Simulation summary

tetragonal AlGa₂As₃ [I4̄m2]
functional: PET-OMAD-S (machine-learned potential)
mean lattice thermal conductivity at 300 K: 25.83 W/(m K)
lattice thermal conductivity across the c axis at 300 K: 27.86 W/(m K)
mean lattice thermal conductivity at 300 K with a single isotope of each element: 26.15 W/(m K)

orthorhombic Al₂GaP₃ [Pmn2₁]
functional: PET-OMat-S (machine-learned potential)
mean lattice thermal conductivity at 300 K: 33.78 W/(m K)
mean lattice thermal conductivity at 300 K with a single isotope of each element: 34.39 W/(m K)

tetragonal Al₃P₂As [P4̄m2], under an applied pressure of 2 GPa
functional: PET-OMat-S+D3(BJ) (machine-learned potential)
mean lattice thermal conductivity at 300 K: 36.90 W/(m K)
lattice thermal conductivity across the c axis at 300 K: 42.67 W/(m K)
lattice thermal conductivity along the c axis at 300 K: 25.36 W/(m K)
mean lattice thermal conductivity at 300 K with a single isotope of each element: 36.90 W/(m K)

monoclinic Ga₂PAs [C2/m]
functional: PET-OMAD-S (machine-learned potential)
mean lattice thermal conductivity at 300 K: 17.44 W/(m K)
mean lattice thermal conductivity at 300 K with a single isotope of each element: 17.66 W/(m K)
experimental value: GaP0.5As0.5 (alloy, F-43m): thermal conductivity = 0.14 W/(cm K), or 14 W/(m K) (polycrystal, 273 K, Te-, Se- or Si-doped, n = 2-4e18 cm-3)

hexagonal BN [P6̄m2], under an applied pressure of 1.5 GPa
functional: rev-vdW-DF2
remark: doubtful: two programs disagree under rev-vdW-DF2
mean lattice thermal conductivity at 300 K: 255.4 W/(m K)
lattice thermal conductivity across the c axis at 300 K: 378.9 W/(m K)
lattice thermal conductivity along the c axis at 300 K: 8.474 W/(m K)
mean lattice thermal conductivity at 300 K with a single isotope of each element: 308.9 W/(m K)
experimental value: BN (hexagonal, P63/mmc) at ambient pressure: thermal conductivity = 400 W/(m K) (in the basal plane, 298 K, bulk, approximate), thermal conductivity = 1.7 W/(m K) (polycrystal, along c, 298 K, pyrolytic BN, textured); BN (phase not stated) at ambient pressure: thermal conductivity = 60 W/(m K) (ceramic, 298 to 373 K)

Mg7ZnO8 [Cmmm]
functional: PET-OMAD-S (machine-learned potential)
mean lattice thermal conductivity at 300 K: 17.23 W/(m K)
mean lattice thermal conductivity at 300 K with a single isotope of each element: 18.01 W/(m K)

delafossite AlAgO₂ [R3̄m]
functional: PET-MAD-S 1.6+D3(BJ) (machine-learned potential)
mean lattice thermal conductivity at 300 K: 48.12 W/(m K)
lattice thermal conductivity across the c axis at 300 K: 50.91 W/(m K)
lattice thermal conductivity along the c axis at 300 K: 42.55 W/(m K)
mean lattice thermal conductivity at 300 K with a single isotope of each element: 48.76 W/(m K)

trigonal Mg₆CaSr₂Sb₆ [P3̄1m]
functional: r2SCAN meta-GGA
mean lattice thermal conductivity at 300 K: 4.934 W/(m K)
lattice thermal conductivity across the c axis at 300 K: 5.027 W/(m K)
lattice thermal conductivity along the c axis at 300 K: 4.750 W/(m K)
mean lattice thermal conductivity at 300 K with a single isotope of each element: 4.995 W/(m K)

alpha-Sn [Fd-3m]
functional: PET-MAD-S 1.6 (machine-learned potential)
mean lattice thermal conductivity at 300 K: 17.43 W/(m K)
mean lattice thermal conductivity at 300 K with a single isotope of each element: 18.43 W/(m K)
experimental value: Sn (white, I41/amd): thermal conductivity = 62.8 W/(m K) (273 K)

o-HfO₂ [Pca2₁], -1.5% [001] uniaxial strain
functional: PET-MAD-S 1.6 (machine-learned potential)
mean lattice thermal conductivity at 300 K: 11.85 W/(m K)
mean lattice thermal conductivity at 300 K with a single isotope of each element: 11.89 W/(m K)
experimental value: unstrained HfO2 (phase not stated): thermal conductivity = 1.67 W/(m K) (311 K)

hexagonal YKO₂ [P6₃/mmc]
functional: PET-OMat-S (machine-learned potential)
mean lattice thermal conductivity at 300 K: 6.967 W/(m K)
lattice thermal conductivity across the c axis at 300 K: 8.715 W/(m K)
lattice thermal conductivity along the c axis at 300 K: 3.471 W/(m K)
mean lattice thermal conductivity at 300 K with a single isotope of each element: 7.011 W/(m K)

wurtzite MgTe
functional: r2SCAN meta-GGA
mean lattice thermal conductivity at 300 K: 16.52 W/(m K)
lattice thermal conductivity across the c axis at 300 K: 15.61 W/(m K)
lattice thermal conductivity along the c axis at 300 K: 18.34 W/(m K)
mean lattice thermal conductivity at 300 K with a single isotope of each element: 17.48 W/(m K)

tetragonal GaInCu₂Se₄ [I4̄]
functional: PET-OMAD-S+D3(BJ) (machine-learned potential)
mean lattice thermal conductivity at 300 K: 5.278 W/(m K)
lattice thermal conductivity across the c axis at 300 K: 5.324 W/(m K)
lattice thermal conductivity along the c axis at 300 K: 5.186 W/(m K)
mean lattice thermal conductivity at 300 K with a single isotope of each element: 5.330 W/(m K)

tetragonal AlHg₂AgSe₄ [I4̄2m]
functional: r2SCAN meta-GGA
remark: doubtful: two programs disagree under PBEsol
mean lattice thermal conductivity at 300 K: 0.473 W/(m K)
lattice thermal conductivity across the c axis at 300 K: 0.506 W/(m K)
lattice thermal conductivity along the c axis at 300 K: 0.406 W/(m K)
mean lattice thermal conductivity at 300 K with a single isotope of each element: 0.473 W/(m K)

rock-salt BaTe, under an applied pressure of 0.5 GPa
functional: DFT (PBEsol)
mean lattice thermal conductivity at 300 K: 8.899 W/(m K)
mean lattice thermal conductivity at 300 K with a single isotope of each element: 9.150 W/(m K)

LaYO3 [P-3m1]
functional: PET-MAD-S 1.6 (machine-learned potential)
mean lattice thermal conductivity at 300 K: 2.205 W/(m K)
lattice thermal conductivity across the c axis at 300 K: 2.430 W/(m K)
lattice thermal conductivity along the c axis at 300 K: 1.755 W/(m K)
mean lattice thermal conductivity at 300 K with a single isotope of each element: 2.206 W/(m K)

tetragonal Zn₃Mg₂O₅ [I4/mmm], +3% equibiaxial strain in (001)
functional: PET-OMAD-S+D3(BJ) (machine-learned potential)
mean lattice thermal conductivity at 300 K: 7.583 W/(m K)
lattice thermal conductivity across the c axis at 300 K: 7.593 W/(m K)
mean lattice thermal conductivity at 300 K with a single isotope of each element: 7.645 W/(m K)

wurtzite CdO [P63mc]
functional: r2SCAN meta-GGA
remark: doubtful
mean lattice thermal conductivity at 300 K: 15.00 W/(m K)
lattice thermal conductivity across the c axis at 300 K: 12.60 W/(m K)
lattice thermal conductivity along the c axis at 300 K: 19.79 W/(m K)
mean lattice thermal conductivity at 300 K with a single isotope of each element: 15.51 W/(m K)

GaAlP2 [R3m]
functional: PET-OMAD-S (machine-learned potential)
mean lattice thermal conductivity at 300 K: 44.51 W/(m K)
lattice thermal conductivity across the c axis at 300 K: 47.37 W/(m K)
lattice thermal conductivity along the c axis at 300 K: 38.80 W/(m K)
mean lattice thermal conductivity at 300 K with a single isotope of each element: 45.54 W/(m K)

tetragonal Al₃PSb₂ [I4̄m2], +1% equibiaxial strain in (110)
functional: PET-OMAD-S+D3(BJ) (machine-learned potential)
mean lattice thermal conductivity at 300 K: 21.16 W/(m K)
lattice thermal conductivity across the c axis at 300 K: 23.54 W/(m K)
mean lattice thermal conductivity at 300 K with a single isotope of each element: 21.42 W/(m K)

Sn3SiO8 [R-3]
functional: DFT (PBEsol)
remark: doubtful: two programs disagree under PBEsol
mean lattice thermal conductivity at 300 K: 6.716 W/(m K)
lattice thermal conductivity across the c axis at 300 K: 6.463 W/(m K)
lattice thermal conductivity along the c axis at 300 K: 7.220 W/(m K)
mean lattice thermal conductivity at 300 K with a single isotope of each element: 6.839 W/(m K)

tetragonal Hg₂CdMgSe₄ [I4̄2m]
functional: r2SCAN meta-GGA
remark: doubtful: two programs disagree under PBEsol
mean lattice thermal conductivity at 300 K: 0.918 W/(m K)
lattice thermal conductivity across the c axis at 300 K: 1.039 W/(m K)
lattice thermal conductivity along the c axis at 300 K: 0.677 W/(m K)
mean lattice thermal conductivity at 300 K with a single isotope of each element: 0.924 W/(m K)

orthorhombic HfZn₂O₄ [Imma]
functional: DFT (PBEsol)
remark: doubtful: two programs disagree under PBEsol
mean lattice thermal conductivity at 300 K: 5.775 W/(m K)
mean lattice thermal conductivity at 300 K with a single isotope of each element: 5.816 W/(m K)

GaAlAsSb [P3m1]
functional: r2SCAN meta-GGA
mean lattice thermal conductivity at 300 K: 35.71 W/(m K)
lattice thermal conductivity across the c axis at 300 K: 39.82 W/(m K)
mean lattice thermal conductivity at 300 K with a single isotope of each element: 36.45 W/(m K)

trigonal HgCdSe₂ [P3m1], periodic 2/2 multilayer
functional: DFT (PBEsol)
remark: doubtful
mean lattice thermal conductivity at 300 K: 1.451 W/(m K)
mean lattice thermal conductivity at 300 K with a single isotope of each element: 1.463 W/(m K)

orthorhombic Al₂GaInN₄ [Amm2]
functional: PET-MAD-S 1.6 (machine-learned potential)
mean lattice thermal conductivity at 300 K: 78.49 W/(m K)
mean lattice thermal conductivity at 300 K with a single isotope of each element: 80.23 W/(m K)

tetragonal ZnMgSe₂ [P4̄m2], periodic 1/1 multilayer
functional: PET-OMAD-S (machine-learned potential)
mean lattice thermal conductivity at 300 K: 11.77 W/(m K)
lattice thermal conductivity across the c axis at 300 K: 12.40 W/(m K)
lattice thermal conductivity along the c axis at 300 K: 10.50 W/(m K)
mean lattice thermal conductivity at 300 K with a single isotope of each element: 12.29 W/(m K)

trigonal Al₃ScN₄ [P3m1], +0.5% equibiaxial strain in (0001)
functional: PET-MAD-S 1.6 (machine-learned potential)
mean lattice thermal conductivity at 300 K: 84.76 W/(m K)
lattice thermal conductivity across the c axis at 300 K: 106.8 W/(m K)
lattice thermal conductivity along the c axis at 300 K: 40.60 W/(m K)
mean lattice thermal conductivity at 300 K with a single isotope of each element: 84.82 W/(m K)

CdZn2S3 [I-4m2], -1.5% biaxial strain in the (001) plane
functional: PET-MAD-S 1.6 (machine-learned potential)
mean lattice thermal conductivity at 300 K: 11.06 W/(m K)
lattice thermal conductivity across the c axis at 300 K: 12.41 W/(m K)
mean lattice thermal conductivity at 300 K with a single isotope of each element: 11.73 W/(m K)

orthorhombic Al₂GaN₃ [Immm]
functional: PET-MAD-S 1.6 (machine-learned potential)
mean lattice thermal conductivity at 300 K: 20.04 W/(m K)
mean lattice thermal conductivity at 300 K with a single isotope of each element: 20.17 W/(m K)

orthorhombic TaZn₂N₃ [Cmc2₁]
functional: PET-MAD-S 1.6+D3(BJ) (machine-learned potential)
mean lattice thermal conductivity at 300 K: 31.16 W/(m K)
mean lattice thermal conductivity at 300 K with a single isotope of each element: 33.18 W/(m K)

rhombohedral Al₂InSc₂N₅ [R3̄m]
functional: r2SCAN meta-GGA
remark: doubtful: the k-mesh, or the interpolation on it, may be too coarse
mean lattice thermal conductivity at 300 K: 10.24 W/(m K)
lattice thermal conductivity along the c axis at 300 K: 6.188 W/(m K)
mean lattice thermal conductivity at 300 K with a single isotope of each element: 10.24 W/(m K)